Computed values

crystal	case	theory	remark	result
reaction AlH2(Cp)* → AlH2* + (Cp)* on Al/Ir-terminated IrAl(110)	-	optB88-vdW//rev-vdW-DF2	this method puts whole depositions too far uphill; a bond is so stretched that an adsorbate may be little more than its pieces	surface reaction energy ΔE, each adsorbate in its own cell 0.17 eV
Si(001)-(2×1):H surface, apart from the reacting sites	reaction B2H6(g) → BH3* + BH3(g) (dissociative adsorption; one BH3 stays on the C atom) at the two atoms of one dimer (bare Si and bare C), 2.36 nm² cell	r²SCAN+rVV10	other bonds change too	difference in zero-point energy between the separated products and the separated reactants (products minus reactants) -0.17 eV
interstitial O at the (112)[1-10] symmetric tilt grain boundary in C11b MoSi2	1.22 solute atoms per nm²	PBEsol + Landauer transport	the same calculation in r2SCAN missed its lab check on pure metals' clean boundaries; may not be converged; sensitive to the cell, as the crystal has few channels	solute-induced increase in specific grain boundary resistance 8.8 fΩ m²; resistance-area product 22.5 fΩ m²; average reflection probability R 76.5 %; G/A (Landauer) 0.03392 ×10¹⁵ S/m²
germanium-I	F$_{i}$–B$_{Ge}$ pair, at the measured lattice, charge 0	r²SCAN	-	3-atom average of the Ge net atomic charge (Bader) at 2.4 Å from the defect center 0.10 e; atoms-in-molecules (AIM) charge of one germanium atom 2.7 Å from the defect's center 0.36 e; atoms-in-molecules (AIM) charge of one germanium atom 3.8 Å from the defect's center -0.02 e; 6-atom average of the Ge net atomic charge (Bader) at 3.9 Å from the defect center -0.01 e; 3-atom average of the Ge net atomic charge (Bader) at 4.3 Å from the defect center -0.01 e; atoms-in-molecules (AIM) charge of one germanium atom 5.0 Å from the defect's center 0.00 e
hydroxylated α-cristobalite SiO$_2$(101) with 4.9 single silanols per nm², after adsorption of 2.5 HCl per nm²	1.63 nm² cell	r²SCAN+rVV10	from a provisional projection	mean ICOHP per H–O bond, added H with 1 O neighbours -8.06 eV; ICOBI_avg (H–O) for added H with 1 H–O bonds 0.64
sulfur–titanium neutral-atom pair in isolation	lowest electronic state found, positive if the Ti end is positive	scalar-relativistic r²SCAN	-	dipole moment at R = 0.15 Å 0.02 D; dipole moment at R = 0.2 Å 0.15 D; dipole moment at R = 0.25 Å -1.47 D; dipole moment at R = 0.3 Å 0.79 D; dipole moment at R = 0.35 Å 7.46 D; dipole moment at R = 0.4 Å 7.50 D
F on O's site in amorphous In-Ga-Zn oxide (In:Ga:Zn = 1:3:6)	at an O site originally bonded to Ga at 1.79 Å, Zn at 1.90 Å, Zn at 2.00 Å	HISS	a learned potential made the glass; not checked against measurements; one site in one model; a lower form of another sort isn't counted	reaction energy for filling the oxygen vacancy with ½F$_2$ (charge state 0 → +1, Fermi level at the CBM, negative if favorable) -3.59 eV; reaction energy for filling the oxygen vacancy with ½F$_2$ (charge state +2 → +1, Fermi level at the CBM, negative if favorable) -4.01 eV
wurtzite gallium mononitride	Gd$_{Ga}$, neutral, averaged over directions	HSE06 (partly with r²SCAN force constants) + T-matrix and Boltzmann transport	the same calculation in r2SCAN missed its lab check; from a small supercell, whose images affect the defect strongly	defect density threshold for 10% suppression of κ$_{ph}$ at T = 300 K 2.9e+18 per cm³; defect density threshold for 50% suppression of κ$_{ph}$ at T = 300 K 6e+19 per cm³
initially bare Rh(100), after adsorbing 27.9 O per nm²	1.15 nm² cell	r²SCAN+rVV10	a rebuilt layer, which a real surface needn't reach; from a provisional projection; its electronic state is in doubt	average back-bond ICOHP to Rh before surface modification (bonds that stay intact, surface Rh that receives 6 added O) -1.42 eV; average back-bond ICOHP to Rh after surface modification (unbroken bonds, surface Rh with 6 added O) -0.26 eV
clean Cu(111) surface	Cl atom (bonded to Zr, and to Cu of the surface; one of 4 alike) of intact adsorbed ZrCl4, coverage 1.14 per nm²	r²SCAN ΔSCF on r²SCAN+rVV10 geometries	not checked against measurements	Cl 2p3/2 core-electron binding energy shift (ΔCEBE) relative to Cl bound to Zr in an isolated ZrCl$_4$ molecule once the adsorbate-free substrate's work function is added -2.71 eV; initial-state contribution to the Cl 2p3/2 core-level shift relative to Cl bonded to Zr in gas-phase ZrCl$_4$, with the work function of the adsorbate-free surface added -0.20 eV; final-state component ΔE$_{final}$ of the Cl 2p3/2 shift from Cl bonded to Zr in ZrCl$_4$ gas, after addition of the work function of the surface without adsorbate -2.51 eV
Si(100)-(2×1):H with one H on each dimer atom	etch step (*O)(*Si)(*SiH)SiH + H(g) → (*O)(*Si)SiH2 + *SiH• (H• breaking the Si-Si dimer bond; O inserted in one of its back bonds), 1.18 nm² cell	rev-vdW-DF2//r²SCAN+rVV10	not checked against measurements	energy of reaction, separated reactants to product -1.47 eV
clean TiN(100) surface	MoF6 adsorbed on a full inhibitor layer of butanethiol (bound by BuSH → C4H9S* + ½ H2; 5.6 per nm²), less one molecule per cell,, 1.78 nm² cell	transition-state theory on optB88-vdW//r²SCAN+rVV10	not checked against measurements; it binds more strongly between the inhibitors; the adsorbed precursor is ionized, so this holds only at about one per cell; the reference layer relaxed to a lower form; with estimated vibrations	Arrhenius desorption activation energy of the intact molecule at 400 °C 0.98 eV; 250 °C rate constant for desorption as the intact molecule, as log10(k/s⁻¹) 5.9; 400 °C rate constant for desorption as the intact molecule, as log10(k/s⁻¹) 8.0; 550 °C rate constant for desorption as the intact molecule, as log10(k/s⁻¹) 9.3
the reaction Al(CH3)Br* → Al(CH3)* + Br* on Mo(111)	-	optB88-vdW//rev-vdW-DF2	this method puts whole depositions too far uphill	surface reaction energy ΔE, each adsorbate in its own cell -0.34 eV
freestanding 10-cation-layer (010) slab cleaved from bulk C2/m β-Ga$_2$O$_3$	indexed on a 12.2 × 3.0 × 5.8 Å cell, with 2 × (O replaced by 2 F) on each face per 69 Å² cell	r²SCAN+rVV10	not checked against measurements	layer-averaged cation Bader charge (cation layer 1, numbered from the side with the higher vacuum level) 1.95 e; layer-averaged cation Bader charge (cation layer 2, numbered from the side with the higher vacuum level) 1.96 e; layer-averaged cation Bader charge (cation layer 3, numbered from the side with the higher vacuum level) 1.95 e; layer-averaged cation Bader charge (cation layer 4, numbered from the side with the higher vacuum level) 1.96 e; layer-averaged cation Bader charge (cation layer 5, numbered from the side with the higher vacuum level) 1.96 e; layer-averaged cation Bader charge (cation layer 6, numbered from the side with the higher vacuum level) 1.96 e
an isolated pair of neutral Rb and W atoms	lowest electronic state found, spin-unrestricted	scalar-relativistic r²SCAN	-	⟨S^2⟩ at 2.4 Å separation 8.83; ⟨S^2⟩ at 2.6 Å separation 8.84; ⟨S^2⟩ at 2.8 Å separation 8.85
c-Si (Fd-3m) containing 1.5×10²¹ Sn atoms per cm³ on lattice sites (3.12 at.%)	periodic array of neutral dopants, at the undoped r2SCAN lattice, site symmetry -43m	r²SCAN	not checked against measurements	average first-shell distance around tin 2.526 Å; displacement Δr of Sn relative to the host lattice site 0.00 Å; average nearest-neighbor distance of the replaced atom in the undoped crystal 2.357 Å